Simulation summary

Calculations on triclinic potassium hydrogen selenite (KHSeO3) [P-1, No. 2] with r²SCAN+rVV10 yield a formation energy of -1.3 eV per atom. In the lab, KHSeO3 (phase not stated) shows a formation enthalpy of -773.49 kJ/mol, or -1.3361 eV/atom (polycrystal, 298.15 K, solution calorimetry).